{"formula": "monoclinic Al6 Ir1 Rh5", "sg": "C2/m", "case": "Ga_Al (next to 2 Ir and 6 Rh), sublattice concentration 1/18", "xc": "LDA", "remark": "doubtful: it includes the strain energy of another functional's geometry", "energy of substitution [eV]": 0.9}